DFT results

* amorphous InGaZnO4 (cooled at 270 K/ps), O atom (neighbours Zn at 1.96 Å (which has 4 O), Zn at 1.98 Å (4 O), In at 2.05 Å (4 O); 2.93 Å from the defect) at an O vacancy (charge +2; the missing O was bonded to 1 In and 2 Zn; nearest metals Zn at 1.9 Å, Zn at 2.3 Å, In at 2.4 Å, Zn at 3.3 Å and In at 3.3 Å), 1 eV broadening, energy scale calibrated to ZnO's measured peak: r2SCAN with half a core hole (remark: such values missed their lab check; a learned potential made the glass) O K-edge absorption onset at a cross section of 0.25 Mb 530.31 eV, center of gravity of the O K-edge absorption from 528 to 548 eV 538.64 eV, oxygen K-edge absorption peak energy (1st of 4 peaks) 533.6 eV, O K-edge photoabsorption peak location (no. 2 of 4) 537.7 eV, energy of the 3rd of 4 absorption maxima at the oxygen K edge 542.2 eV, position of the 4th of 4 absorption peaks at the O K edge 546.3 eV